formula & symmetry & system & experimental value & functional & remark & result \\
\hline
Al$_2$GaV$_5$(100) slab & I4/mmm & 7.3-Å-thick slab & - & HSE & doubtful: it includes the strain energy of another functional's geometry & γ$_{surf}$ 2.16 J/m2 \\
ordered Ga$_{0.6}$Al$_{0.4}$Sb(100) slab & C2 & 9.7-Å-thick slab & Ga0.6Al0.4Sb (alloy, F-43m): band gap = 1.16 eV (300 K, cast ingot, p-type 8.6e17 to 2.8e18 cm-3, optical) & HISS & - & calculated energy gap 1.13 eV \\
SnAgYTe$_3$ & P2$_1$/m & neutral Te vacancy ($\mathrm{V_{Te}}$) (next to 2 Sn and 3 Y), 24-atom cell, μ$_i$ = μ$_i$(pure element) & - & r²SCAN & - & formation energy 3.02 eV \\
Sn3Si13 & Cm & neutral Si vacancy (site 13 of 13), 48-atom cell, Sn-rich & - & GGA-PBEsol & - & formation energy 3.04 eV \\
Ir$_6$La$_2$SrSi$_6$ & Fmmm & - & - & BLYP & doubtful: it includes the strain energy of another functional's geometry & ΔH$_{mix}$ relative to SrIr$_2$Si$_2$ (I4/mmm) and LaIr$_2$Si$_2$ (I4/mmm) 1.680 meV per atom \\
Sn2HgBi2 & P-1 & (001) surface, 11.5 Å film & - & r²SCAN & - & work function Φ 4.11 eV \\
MoCrCaO6 & Cm & - & - & PET-OMat-S (machine-learned potential) & - & cell volume per atom 15.6 Å³ per atom \\
LaGa3 & C2/m & (001) surface, 20.8 Å film & - & r²SCAN+D4 & - & work function Φ 3.92 eV \\
CoCu5Al4 & C2/m & - & - & BEEF-vdW & doubtful: it includes the strain energy of another functional's geometry & formation energy -0.11 eV/atom \\
YbAl3 & - & (311) film, about 8 Å thick, with Pb for the outermost Al & - & HSE & - & work function Φ 3.68 eV \\
Ni$_3$RuY$_4$(110) slab & P4/mmm & 7.1-Å-thick slab & - & r²SCAN & - & work function Φ 3.46 eV \\
Zr$_3$S$_2$Se$_4$ & P3m1 & - & - & HSE06+D3(BJ) & - & calculated largest gap near E$_F$ 1.011 eV; calculated E$_{gap}$ (HOMO-LUMO) 1.011 eV \\
Ru3Te8 & R-3 & neutral Te vacancy (4-fold site), 33-atom cell, Ru-rich & - & GGA-PBEsol & - & formation energy 3.35 eV \\
Sb$_2$SSe$_2$ & R3m & nanosheet, 3L & - & r²SCAN+D3(BJ) & - & energy of cleavage 0.36 J/m2 \\
MoNbS$_3$Se & Cm & nanosheet, layer count 1 & - & rVV10 & - & energy of cleavage 0.47 J/m2 \\
orthorhombic InAgSe$_2$(100) slab & - & 7.3-Å-thick slab & - & r²SCAN+rVV10 & - & conduction band minimum below the vacuum level 4.48 eV \\